Simulation summary

LuAlO3 (space group R3c) / rSCAN (remark: doubtful) / hole mass (harmonic mean over directions) 0.935 m_e
ordered Ba0.5Sr0.5HfO3 (space group P4/mmm), under uniaxial strain of +1% in the [001] direction / SCAN / hole mass (harmonic mean over directions) 1.276 m_e / energy relative to the unstrained cell 1.290 meV/atom / uniaxial stress, positive in tension 3.160 GPa
Ba2PbSn3O9 (space group P4/mmm) / PBEsol (remark: doubtful) / hole mass (harmonic mean over directions) 1.438 m_e
monoclinic LiYO2 (space group P21/c) / vdW-DF-cx (remark: doubtful) / hole mass (harmonic mean over directions) 1.451 m_e
BaTiO3 (space group I4/m), -1% biaxial strain in the (001) plane / AM05 / hole mass (harmonic mean over directions) 2.096 m_e
Ruddlesden–Popper La2Ag2Ti3O10 / PBE+U (remark: doubtful) / hole mass (harmonic mean over directions) 1.413 m_e
ordered NaBiS1.5Te0.5 (space group Cm) / PBE / hole mass (harmonic mean over directions) 0.726 m_e
Cu1 Ga1 S1 Te1 (space group I2_12_12_1), biaxial ε∥ = -2.4%, (010) plane / PBE+D3(BJ) (remark: doubtful: the gap is so narrow that the bands may be inverted) / hole mass (harmonic mean over directions) 0.132 m_e
ordered AlSe0.75S0.25 (space group P3m1) / revPBE+D3(BJ) / hole mass (harmonic mean over directions) 0.428 m_e
ordered Ga0.8Al0.2N (space group I-4m2), biaxial ε∥ = -0.75%, (100) plane / PBE / hole mass (harmonic mean over directions) 0.426 m_e / energy relative to the unstrained cell 1.664 meV/atom / mean in-plane stress, positive in tension -2.969 GPa
ordered Mg2Hf0.5Ti0.5S4 (space group P222_1) / r2SCAN / hole mass (harmonic mean over directions) 0.757 m_e
Al1 Cl8 Mg2 Tl1 (space group Cmmm) / PBE+D4 (remark: doubtful) / hole mass (harmonic mean over directions) 0.836 m_e
ordered In0.5Ga0.5Se (space group P-6m2) / PBE+D3(BJ) / hole mass (harmonic mean over directions) 0.165 m_e
Ag1 N1 O2 (space group Imm2), under uniaxial strain of -1.2% in the [100] direction / r²SCAN+D3(BJ) / hole mass (harmonic mean over directions) 1.573 m_e / energy relative to the unstrained cell 0.135 meV/atom / uniaxial stress, positive in tension -0.287 GPa
Cd1 Hg5 Te6 (space group C2), biaxial ε∥ = +2%, (001) plane / LDA / hole mass (harmonic mean over directions) 0.576 m_e / energy relative to the unstrained cell 5.224 meV/atom / mean in-plane stress, positive in tension 1.387 GPa
ordered Ga0.125Al0.875P (space group Pm), uniaxial [010] strain of +2%, laterally clamped / LDA / hole mass (harmonic mean over directions) 0.398 m_e
Mg5HgS6 (space group P3m1) / GLLB-SC / hole mass (harmonic mean over directions) 0.605 m_e
ordered Ba0.5Sr0.5TiO3 (space group Fm-3m), -3% (111) biaxial strain, out-of-plane dimension fixed / PBEsol / hole mass (harmonic mean over directions) 1.043 m_e / energy relative to the unstrained cell 34.06 meV/atom / mean in-plane stress, positive in tension -15.49 GPa
ordered CuCl0.25I0.75 (space group Cm), [001], [010] shear strain component = +1.8% / PBE / hole mass (harmonic mean over directions) 0.591 m_e
Sn2HfS5Se (space group P3m1) / GLLB-SC / hole mass (harmonic mean over directions) 0.599 m_e
ordered MoS1.5Se0.5, atomically thin sheet, uniaxial strain of +1.5% parallel to the shortest primitive vector, no Poisson relaxation / PBE / hole mass (harmonic mean over directions) 2.778 m_e / energy relative to the unstrained cell 2.429 meV/atom / uniaxial stress, positive in tension 1.781 N/m
Al1 As2 Ga2 P1 (space group Cm), biaxial ε∥ = +1%, (001) plane / PBE / hole mass (harmonic mean over directions) 0.176 m_e
C2 Pt1 Rb2 (space group P-3m1), keeping the Cs2PtC2 lattice / r2SCAN (remark: doubtful) / hole mass (harmonic mean over directions) 0.439 m_e
N3 Na3 W1 (space group Cc), biaxial ε∥ = +1.5%, (010) plane / PBE (remark: doubtful) / hole mass (harmonic mean over directions) 3.406 m_e